First-principles data

[vdW-DF2] LaVO4 (lanthanum orthovanadate) (I41/a, No. 88), starting from the I41/a structure: calculated smallest direct gap = 2.919 eV